{"formula": "Co impurity at the (21-31) twin boundary of hcp Ru", "case": "on a Ru site at a distance of 1.4 Å from the grain boundary plane, 1 solute atom per 0.93 nm² of boundary", "xc": "r2SCAN", "remark": "this method missed its lab check", "segregation energy from a substitutional site in bulk Ru (negative if bound) [eV]": -0.31}